Q: What does LDA give for a neutral N interstitial defect in intermetallic Au6Zn8Sn (R-3, #148) (pure-element reservoirs, 30-atom supercell) (remark: doubtful: it includes the strain energy of another functional's geometry)?
A: The energy of formation is 0.22 eV.

Task: estimate the PET-OMat-S (machine-learned potential) result for a neutral C self-interstitial in vanadium carbide (V4C3) (Cmmm, #65) (C-rich limit, 28-atom supercell).
Answer: energy of formation -0.42 eV

Q: What does PBEsol give for a neutral Te vacancy (site 2 of 2) in indium telluride (In5Te6) (C2/m, #12) (In-rich limit, 33-atom supercell)?
A: The energy of formation is 0.96 eV.

Task: estimate the r2SCAN result for a neutral O interstitial defect in rubidium silver bromide (RbAgBr3) (I4/m, #87) (pure-element reservoirs, 30-atom supercell).
Answer: energy of formation 0.94 eV